Calculated properties

Compound & Symmetry & Case & Theory & Root-mean-square displacement of the atoms from their lattice sites [Å] & Largest principal strain against the perfect crystal at equal volume (in any cell, uncertain by up to 2 points) [%] \\
\hline
Al$_{3}$Sc (scandium trialuminide) & Pm$\bar{3}$m, no. 221 & random distribution of aluminum vacancies, concentration 4% on the aluminum sublattice, 2.9 per 100 sites overall & PBEsol & 0.03 & 0.3 \\
RuAl (ruthenium monoaluminide) & Pm$\bar{3}$m, no. 221 & random distribution of aluminum vacancies, concentration 6% on the aluminum sublattice, 2.8 per 100 sites overall & PBEsol & 0.08 & 0.1 \\
MoSi$_{2}$ (moly disilicide) & I4/mmm, no. 139 & P randomly substituted for Si, concentration 9% on the silicon sublattice, 5.8 per 100 sites overall & PBEsol & 0.02 & 0.1 \\
TiSi$_{2}$ (titanium disilicide) & Fddd, no. 70 & C randomly substituted for Si, concentration 4% on the silicon sublattice, 2.9 per 100 sites overall & PBEsol & 0.16 & 0.5 \\